Simulation summary

| formula | space group | experiment | theory | result |
|---|---|---|---|---|
| AlPtLa2 | Amm2, no. 38 | - | r²SCAN | permittivity at 633 nm (ε1) -6.1; permittivity at 633 nm (ε2) 19 |
| Zn2Pt2Mg3 | C2/m, no. 12 | - | r²SCAN | reflectance (450 nm) 23 %; reflectance (550 nm) 74 %; reflectance (633 nm) 82 %; reflectance (650 nm) 82 % |
| Ag2Sc2C | R-3m, no. 166 | - | r²SCAN | plasma frequency 3.06 eV; rms Fermi velocity 3.86 ×10⁵ m/s; resistivity times mean free path 21.8 ×10⁻¹⁶ Ω m²; lowest plasma frequency 2.03 eV; highest plasma frequency 3.46 eV; resistivity times mean free path along best axis 17.2 ×10⁻¹⁶ Ω m² |
| Sc8P3OS3 | R-3m | - | r²SCAN | states at the Fermi level 0.41 per eV per atom |
| ScCaSb | I4/mmm, no. 139 | - | r2SCAN+rVV10 | resistivity times mean free path along worst axis 102 ×10⁻¹⁶ Ω m²; spin polarisation of current 38 % |
| RhPt2Ge | P4/mmm, no. 123 | - | r²SCAN | volume 14.7 Å³/atom |
| Bi6O8F | R-3, no. 148 | - | r²SCAN | states at the Fermi level 0.24 per eV per atom |
| Ca6CrN5 | P63/mcm | - | r²SCAN | net moment 0.00 μB/atom |
| Ni5Co4 | I4/mmm, no. 139 | - | r²SCAN | field gradient Vzz (Co) 1.38 ×10²¹ V/m²; field gradient's asymmetry (Co) 0.21; quadrupole coupling size (Co) 14.0 MHz; highest NQR line (Co) 2.98 MHz |
| TiNF | Pmmn, no. 59 | - | r2SCAN+rVV10 | volume 11.4 Å³/atom |
| NpH2Br8 | C2/m | - | HSE06 | computed least direct gap 1.78 eV |
| Al3Co4Sc | P4/mmm, no. 123 | - | r²SCAN | log moment slope with log volume 4.93; hydrostatic bulk modulus 141 GPa |
| Sc8Ge3AsTe4 | R-3m | - | r²SCAN | field gradient Vzz (Ge) 0.64 ×10²¹ V/m²; field gradient's asymmetry (Ge) 0.38; quadrupole coupling size (Ge) 3.02 MHz; highest NQR line (Ge) 0.498 MHz; field gradient Vzz (As) 0.20 ×10²¹ V/m²; field gradient's asymmetry (As) 0.00 |
| BiLaO4 | P21/c, no. 14 | - | r²SCAN | electrons per atom (filled shells, La 5d) 1.1; band centre from the valence band top (filled shells, La 5d) -1.94 eV; electrons per atom (filled shells, La 4f) 0.2; band centre from the valence band top (filled shells, La 4f) -1.04 eV; electrons per atom (filled shells, Bi 6s) 1.0; band centre from the valence band top (filled shells, Bi 6s) -8.44 eV |
| AlK2CsO3 | C2/m, no. 12 | - | r²SCAN | electron density of states mass 0.44 m_e; effective density of conduction states at 300 K 7.2e+18 per cm³; distance to the next conduction band 1.60 eV; hole mass 5.3 m_e; hole density of states mass 5.6 m_e; effective density of valence states at 300 K 3.3e+20 per cm³ |
| SrIn2Ge2 | P-3m1 | - | r²SCAN | resistivity times mean free path along worst axis 187 ×10⁻¹⁶ Ω m² |
| CsNa2PuCl6 | R3 | - | r2SCAN+rVV10 | electron density of states mass 15 m_e; effective density of conduction states at 300 K 1.5e+21 per cm³; distance to the next conduction band of its spin 0.05 eV; distance to the conduction bottom of the other spin 1.65 eV; hole density of states mass 24 m_e; effective density of valence states at 300 K 3e+21 per cm³ |
| NiTa2O6 | Pbcn | - | r2SCAN+U | log moment slope with log volume -0.03; hydrostatic bulk modulus 172 GPa |
| Mg2NiAu | P4/mmm | - | r²SCAN | wavelength (dip in reflectance) 540 nm; reflectance (dip in reflectance) 64 % |
| Sn3Pt2PdYLa2 | Amm2, no. 38 | - | r²SCAN | width of hyperbolic range 0.00 eV; mean interband ε2 from 800 to 2500 nm 29 |
| ScAgI4 | P2/m, no. 10 | - | r2SCAN+rVV10 | energy of formation -1.02 eV/atom |
| SrGaSi | P-6m2 | - | r²SCAN | nearest neighbours (Ga–Si) 2.41 Å; nearest neighbours (Sr–Ga) 3.38 Å |
| ScRuPdSn | F-43m | - | r²SCAN | hydrostatic bulk modulus 159 GPa |
| Ni2Co5Fe | I4/mmm, no. 139 | - | r²SCAN | magnetisation 1.80 T; spin polarisation at Fermi level -72 % |
| C18H10F12I2N2 | P-1, no. 2 | - | r2SCAN+rVV10 shifted to the HSE06 gap | onset of direct absorption at 1 per μm 3.52 eV; computed onset above band gap 0.00 eV; onset of direct absorption at 10 per μm 3.52 eV; direct absorption at 589 nm 0.00 per μm; efficiency of an ideal solar cell 0.5 μm thick by direct absorption 1.1 % |
| UYNaS4 | Imma, no. 74 | - | r2SCAN+rVV10 | net moment 0.00 μB/atom |
| BaCaLa2Se4 | P2/m | - | r2SCAN+rVV10 | states at the Fermi level per eV per atom of its element (Ba 5d) 0.48; states at the Fermi level per eV per atom of its element (Ca 3d) 0.25; states at the Fermi level per eV per atom of its element (La 5d) 1.03; states at the Fermi level per eV per atom of its element (La 4f) 0.16; states at the Fermi level per eV per atom of its element (Se 4p) 0.060 |
| α-PbGe4O9 | - | PbGe4O9 (otjisumeite): density = 5.77 g/cm³ (single crystal, calculated from X-ray cell) | r²SCAN | density 5.93 g/cm³ |
| GaIrMg | I212121, no. 24 | - | r²SCAN | reflectance (450 nm) 48 %; reflectance (550 nm) 51 %; reflectance (633 nm) 55 %; reflectance (650 nm) 56 % |
| C26H24N2NiO2S4 | P-1, no. 2 | - | r2SCAN+rVV10 | elastic constant (C24) 0.8 GPa; elastic constant (C25) -0.7 GPa; elastic constant (C26) 3.0 GPa; elastic constant (C34) -0.2 GPa; elastic constant (C35) -4.8 GPa; elastic constant (C36) 1.6 GPa |
| PaUTi2O8 | P1 | - | r2SCAN+U | distance to the next valence band of its spin 0.48 eV |
| Tl3CdNa4 | P-4m2, no. 115 | - | r²SCAN | states at the Fermi level per eV per atom of its element (Cd 4d) 0.006; states at the Fermi level per eV per atom of its element (Tl 6s) 0.023; states at the Fermi level per eV per atom of its element (Tl 6p) 0.52 |